| Crystal | Symmetry | Functional | Result |
|---|---|---|---|
| W₂O₃(PO₄)₂ | P2₁/m | r²SCAN | electrons per atom (filled shells, W 5d) 3.1; band centre from the valence band top (filled shells, W 5d) -4.17 eV; electrons per atom (filled shells, P 3p) 1.0; band centre from the valence band top (filled shells, P 3p) -5.37 eV; electrons per atom (filled shells, O 2p) 4.9; band centre from the valence band top (filled shells, O 2p) -2.78 eV |
| Mg3Co7B2 | R-3m | r²SCAN | electrons per atom (filled shells, Co 3d) 7.8; band centre from the Fermi level (filled shells, Co 3d) -2.70 eV; electrons per atom (filled shells, B 2p) 2.9; band centre from the Fermi level (filled shells, B 2p) -4.43 eV |